Simulation summary

With r²SCAN, we obtain for MnNi5Se (P4/mmm) an electrons per atom (filled shells, Mn 3d) of 5.7, a band centre from the Fermi level (filled shells, Mn 3d) of -2.73 eV, an electrons per atom (filled shells, Ni 3d) of 8.9, a band centre from the Fermi level (filled shells, Ni 3d) of -2.13 eV, an electrons per atom (filled shells, Se 4p) of 4.6 and a band centre from the Fermi level (filled shells, Se 4p) of -6.06 eV.